Calculated properties

Within r2SCAN with spin–orbit coupling, InRhO3 perovskite (remark: The undoped crystal's own electrons and holes change the coefficient by 10 μV/K or more up to 10¹⁹ per cm³ at 900 K, and the second set's often at heavier doping and lower temperature too. Those values, of which some even have their sign reversed, hang on the gap, and on giving electrons and holes the same relaxation time. r2SCAN usually makes a gap too narrow. HSE06 gives these bands a gap of 2.17 eV) is found to have a undoped Seebeck coefficient with scattering by density of states (600 K) of -728 μV/K and a undoped Seebeck coefficient with scattering by density of states (900 K) of -471 μV/K.

Holes in CaAl4Si2O10(OH)2 [Cc] was studied in HSE06 with spin–orbit coupling (remark: The holes are so heavy that they may hop rather than move in bands, which the calculation assumes), where its Seebeck coefficient at 600 K (doping 1e+18 per cm³) equals 813 μV/K, its Seebeck coefficient at 600 K (doping 1e+19 per cm³) equals 615 μV/K, its Seebeck coefficient at 600 K (doping 1e+20 per cm³) equals 416 μV/K and its Seebeck coefficient at 600 K (doping 1e+21 per cm³) equals 215 μV/K.